Calculated properties

Cu$_2$CeSi$_2$ [I4/mmm] by GGA-PBEsol => density of states within about 0.2 eV of the Fermi energy 1.310 states/eV per atom
Zr3TaSe8 [R-3m], sheet, 1 layer by r²SCAN+rVV10 => density of states within about 0.2 eV of the Fermi energy 0.371 states/eV per atom
Ag$_2$LaCa$_2$Ge$_2$, (11$\bar{2}$0) surface slab, approximately 11 Å thick, indexed in the ordered unit cell, with Au on the outermost Ag sites by HSE06 => density of states within about 0.2 eV of the Fermi energy 0.400 states/eV per atom
ordered AgBr$_{0.5}$Cl$_{1.5}$ [Pm], two-dimensional structure, 1-layer slab by v2-sregTM => density of states within about 0.2 eV of the Fermi energy 1.110 states/eV per atom
ordered In$_{0.5}$Ga$_{0.5}$S$_{0.25}$Te$_{0.75}$(11$\bar{2}$0) [R3m], 8.3 Å slab by r²SCAN => density of states within about 0.2 eV of the Fermi energy 0.235 states/eV per atom
Ga$_2$Ba$_3$Ge$_2$(010) [Immm], 5.0 Å slab by HSEsol => density of states within about 0.2 eV of the Fermi energy 0.918 states/eV per atom
InAg$_4$Sc$_5$(110) [P4/mmm], 7.2 Å slab by GGA-PBEsol => density of states within about 0.2 eV of the Fermi energy 1.142 states/eV per atom
Pt$_4$Mo(100) [I4/m], 15.5 Å slab by r²SCAN+SOC => density of states within about 0.2 eV of the Fermi energy 0.782 states/eV per atom
ordered Hf$_{0.5}$Ti$_{0.5}$Si$_{0.5}$Ge$_{0.5}$(010) [P2$_1$/m], 3.7 Å slab by r²SCAN => density of states within about 0.2 eV of the Fermi energy 1.027 states/eV per atom
PdCoFeMn(110) [P4mm], 5.8 Å slab by r²SCAN => density of states within about 0.2 eV of the Fermi energy 0.584 states/eV per atom, spin polarization ratio near the Fermi energy -60.57 %, largest atomic spin magnetic moment 4.213 μB
HfGe [Cmcm] by MS-PBEl => density of states within about 0.2 eV of the Fermi energy 0.326 states/eV per atom, ⟨v$_F$⟩ 4.682 10⁵ m/s
MgSr$_4$Ba$_5$(110) [P4/mmm], 6.1 Å slab by r²SCAN => density of states within about 0.2 eV of the Fermi energy 1.219 states/eV per atom
AgRu$_5$Y$_6$, (001) surface slab, around 7 Å thick, {110} surface in the parent cubic setting, substitutional Fe on the outermost Ru sites by GGA-PBEsol => density of states within about 0.2 eV of the Fermi energy 1.695 states/eV per atom, spin polarization ratio near the Fermi energy -61.10 %, largest atomic spin magnetic moment 2.349 μB
GaCuZr(100) [Pnma], 12.9 Å slab by HSE06 => density of states within about 0.2 eV of the Fermi energy 0.538 states/eV per atom
Ga2AsSb [P21], (001) surface, 10.9 Å film by HSE06 => density of states within about 0.2 eV of the Fermi energy 0.291 states/eV per atom
Ga$_2$Zn$_2$Au$_7$(010) [Imm2], 6.2 Å slab by HISS => density of states within about 0.2 eV of the Fermi energy 0.223 states/eV per atom
Mn$_8$N(111) [Fm$\bar{3}$m], 16.5 Å slab by BEEF-vdW (remark: doubtful) => density of states within about 0.2 eV of the Fermi energy 0.801 states/eV per atom, spin polarization ratio near the Fermi energy -32.83 %, largest atomic spin magnetic moment 2.950 μB
Zn$_6$RuCa$_2$ [P$\bar{3}$m1] by LDA => density of states within about 0.2 eV of the Fermi energy 0.418 states/eV per atom
AgMoZr6 [C2/m], (100) face, film 11.6 angstroms in thickness by HSE06 => density of states within about 0.2 eV of the Fermi energy 0.725 states/eV per atom
AlCe, (110) surface slab, around 9 angstroms thick, outermost cerium swapped out for lanthanum by GGA-PBEsol => density of states within about 0.2 eV of the Fermi energy 2.348 states/eV per atom, spin polarization ratio near the Fermi energy 43.61 %, largest atomic spin magnetic moment 0.665 μB
Y3Se2S2 [C2/m] by BEEF-vdW => density of states within about 0.2 eV of the Fermi energy 0.266 states/eV per atom
CoZrSi(010) [P2$_1$/m], 7.5 Å slab by SG4 => density of states within about 0.2 eV of the Fermi energy 0.832 states/eV per atom
CuNiZr$_2$(010) [P2$_1$/m], 6.2 Å slab by GGA-PBEsol => density of states within about 0.2 eV of the Fermi energy 1.073 states/eV per atom
Pd4AgSn, (100) film, about 8 Å thick (on the ordered crystal's own axes), with Cu for the outermost Pd by HSE12 (remark: doubtful) => density of states within about 0.2 eV of the Fermi energy 0.264 states/eV per atom
Cu$_3$Ca$_2$, (10$\bar{1}$0) surface slab, ~11 Å thick by r²SCAN (remark: doubtful) => density of states within about 0.2 eV of the Fermi energy 0.593 states/eV per atom
CuSr$_2$(101) [I4/mmm], 11.0 Å slab by rev-vdW-DF2 => density of states within about 0.2 eV of the Fermi energy 0.879 states/eV per atom
MoNbSi(10$\bar{1}$0) [P$\bar{6}$2m], 6.0 Å slab by r²SCAN => density of states within about 0.2 eV of the Fermi energy 0.640 states/eV per atom
PtAg [P4/nmm], (110) surface, 5.9 Å film by mBEEF => density of states within about 0.2 eV of the Fermi energy 0.763 states/eV per atom
Zr3NiCu2Al3 [P-62m], (10-10) surface, 5.6 Å film by GGA-PBEsol => density of states within about 0.2 eV of the Fermi energy 1.075 states/eV per atom
YNi2Ga [P63/mmc] by r²SCAN => density of states within about 0.2 eV of the Fermi energy 0.549 states/eV per atom
VNb$_2$Ta$_3$C$_6$(010) [C2/m], 4.7 Å slab by r²SCAN+SOC => density of states within about 0.2 eV of the Fermi energy 0.543 states/eV per atom
CuAgCaSi$_2$(100) [I$\bar{4}$m2], 4.1 Å slab by r²SCAN+rVV10+SOC => density of states within about 0.2 eV of the Fermi energy 0.573 states/eV per atom